crystal	case	theory	result
gaseous CoCl2(SMe2)	-	PBE0-D3(BJ)	Co-Cl distance (centre to ligand) 2.151 Å; Co-S distance (centre to ligand) 2.370 Å; intrinsic atomic orbital charge on the central Co 1.13 e; Bader charge on the central Co 1.11 e
the gas-phase silylation CoCl2 + SiH4 → Co(SiH3)Cl + HCl	-	ωB97X-D3(BJ)	Co-Cl distance (reacting bond in the first reactant) 2.09 Å; Co-Cl Mayer bond order (reacting bond in the first reactant) 1.13; Hirshfeld charge on the Co in the first reactant 0.44 e; H-Si distance (reacting bond in the second reactant) 1.48 Å; H-Si Mayer bond order (reacting bond in the second reactant) 0.96
gaseous CoCl(OH)⁻	triplet, anion of: chloro(hydroxo)cobalt	ωB97X-D3(BJ)	Co-Cl distance 2.187 Å; Co-O distance 1.846 Å; Cl-Co-O angle 176 degrees
gas-phase silylation Co(tmeda)Cl2 + Si2H6 → Co(tmeda)(SiH3)Cl + SiH3Cl	tmeda: tetramethylethylenediamine	ωB97X-D3(BJ)	Co-Cl distance (reacting bond in the first reactant) 2.21 Å; Co-Cl Mayer bond order (reacting bond in the first reactant) 0.85; Hirshfeld charge on the Co in the first reactant 0.26 e; Si-Si distance (reacting bond in the second reactant) 2.33 Å; Si-Si Mayer bond order (reacting bond in the second reactant) 0.95; Hirshfeld charge on the Si at the reaction site in the second reactant 0.2 e
intermediate of the gas-phase insertion Co(tmeda)Cl2 + SiH2 → Co(SiH2Cl)(tmeda)Cl	quartet, with both the old and the new bonds, off the path; tmeda: tetramethylethylenediamine	ωB97X-D3(BJ)	Co-Cl distance (bond that the reaction breaks) 2.35 Å; Co-Cl Mayer bond order (bond that the reaction breaks) 0.54; Co-Si distance (bond that the reaction forms) 2.89 Å; Co-Si Mayer bond order (bond that the reaction forms) 0.23; Si-Cl distance (bond that the reaction forms) 2.32 Å; Si-Cl Mayer bond order (bond that the reaction forms) 0.60
gaseous CoClBr	name: bromochlorocobalt	ωB97X-D3(BJ)	Co-Cl distance 2.093 Å; Co-Br distance 2.224 Å; Br-Co-Cl angle 180 degrees